First-principles data

Compound	Symmetry	System	Theory	Remark	Result
tetragonal MnSiB	#107	(001) surface, spin-paired calculation	r²SCAN	may be polar	E_surf 2.9 J m⁻²
ZnBeSiTe4	I-4	-	HSE	-	calculated energy gap 1.8 eV
orthorhombic Cs₂Na₂Hf₄Ge₃O₁₆	#35	-	r²SCANh	-	magnetization M 0.0 μB per atom
triclinic LuCuO₃	#2	-	r²SCAN+U+rVV10	-	magnetization M 0.0 μB per atom
hexagonal Zr₃BSe₂	#194	(101̄0) surface	r²SCAN	-	E_surf 1.6 J m⁻²
orthorhombic Li₃AlP₂	#64	-	r²SCAN	-	magnetization M 0.0 μB per atom
cubic NaTlSe	#216	-	r²SCAN+rVV10	-	formation energy per atom -0.7 eV per atom
tetragonal NaLiGa₂Te₄	#82	-	r²SCAN+rVV10	-	bulk modulus B 28 GPa
Lu2TeS2	Immm	gap: HSE06, wavelength: 589, thickness: 500	r²SCAN with spin-orbit coupling, by independent particles and with the shift to HSE06's gap, at long wavelengths	-	n(0) (IPA, with SOC) 2.56; static birefringence Δn (IPA, with SOC) 0.274
cubic GeAs₄Se₈	#216	(100) surface	r²SCAN+rVV10	-	valence band maximum below the vacuum level 5.2 eV
trigonal Ag₂InAlO₄	#164	-	AMSET without the carriers' screening of phonons (r²SCAN's bands fitted to HSE06's, with spin-orbit coupling)	-	μe (AMSET, 900 K) 16 cm²/(V s); AMSET-calculated power factor (PF) at 900 K, maximised over electron concentration 3.3 μW/(cm K²); S (AMSET, ne = 10¹⁹ cm⁻³, T = 900 K) -305 μV/K; zT_max (n-type, 900 K, assumed κ_lat) 0.25; AMSET electron mobility along the second-best axis at 900 K 14 cm²/(V s); polar optical phonon scattering rate of electrons in the pure crystal at 900 K 228.4 per ps
hexagonal Y₃C₂S	#194	-	GGA-PBEsol	-	crystal density 5.06 g/cm3; energy above the convex hull of competing phases 159 meV atom⁻¹; DOS at EF 0.47 per eV per atom
orthorhombic Rb₂AgAsSe₄	#70	-	r²SCAN+rVV10	-	formation energy per atom -0.7 eV per atom
orthorhombic GaSbSeS₂	#36	-	optB88-vdW	-	mean atomic volume 26 Å^3/atom
hexagonal Bi₂Ta₃Nb₃S₁₂	#189	temperature: 300	Boltzmann equation in r²SCAN	without scattering by electrons	orientation-averaged phonon thermal conductivity at room temperature from r²SCAN Boltzmann transport calculations 7.81 W/m·K; r2SCAN phonon thermal conductivity κph in the direction of poorest heat conduction at room temperature 2.46 W/m·K; lattice thermal conductivity anisotropy κ_max/κ_min at room temperature (r2SCAN) 4.3
trigonal MgBe₂N₂	#164	(011̄1) surface	r²SCAN	-	valence band maximum below the vacuum level 4.1 eV